Mo((CH3)3CN)2(CH3)Cl adsorbed on Mo(110) by rev-vdW-DF2 (remark: a ligand is bound by another atom than usual) => Mo-H bond length within the adsorbate 2.16 Å, C-H bond length within the adsorbate 1.15 Å, longest C-C bond length within the adsorbate 1.54 Å, longest C-N bond length within the adsorbate 1.52 Å, Mo-N bond length within the adsorbate 2.14 Å, Mo-Cl bond length within the adsorbate 2.63 Å